DFT results

Yttrium replacing silicon in 4H-carborundum (neutral defect with 1 unpaired electron, at the Si k site of the 4H polytype, orientationally averaged) was studied in r2SCAN + T-matrix and Boltzmann transport (remark: this method missed its lab check; leaves out scattering by the defect's spin or reorientation; rough, as it's largely extrapolated to long waves; rough, as its electronic state depends on the k-points), where its lattice thermal conductivity (LTC) with 1 × 10^21 defects/cm^3 at T = 300 K equals 43.8 W/(m·K). Arsenic replacing gallium in ZnInGaO₄ (IGZO) (R3m, rhombohedral) (ordered host, 1×10²⁰ defects per cm³ in charge state +2, excluding free-carrier scattering) was studied in PBEsol (partly with r2SCAN force constants) + T-matrix and Boltzmann transport (remark: the same calculation in r2SCAN missed its lab check on dopants that give free carriers; the defect's scattering is probably a little low; the real, disordered material conducts heat much less well), where its lattice contribution to the thermal conductivity in the c direction at 300 K equals 15.8 W/(m·K).